Computed values

* Sn6Fe6Gd (Cmcm, orthorhombic): DFT-r2SCAN V/N 18 Å³/atom
* NbMnCl6 (C2/c, monoclinic): r2SCAN+U+rVV10 V/N 25 Å³/atom
* C13H18BrNO2S (P-1, triclinic): r2SCAN+rVV10 V/N 9 Å³/atom
* Ga2AuSr8 (Cm, monoclinic): DFT-r2SCAN V/N 42 Å³/atom
* Ag3MnCl6 (P21/c): r2SCAN+U V/N 22 Å³/atom
* Rb3La2PmSe6 (C2/m): r2SCAN+rVV10 V/N 33 Å³/atom
* Ga3ZnBa (I4mm, tetragonal): DFT-r2SCAN V/N 22 Å³/atom
* YMg4Pd2 (P42/mnm): DFT-r2SCAN V/N 21 Å³/atom
* Zr3CrS8 (R-3m, rhombohedral): r2SCAN+rVV10 V/N 22 Å³/atom
* Ga2Ta3TiC2 (P3m1, trigonal): DFT-r2SCAN V/N 14 Å³/atom
* Bi11Sr4 (P-1, triclinic): r2SCAN+rVV10 V/N 34 Å³/atom
* CdCaBaCl6 (P-31c, trigonal): r2SCAN+rVV10 V/N 30 Å³/atom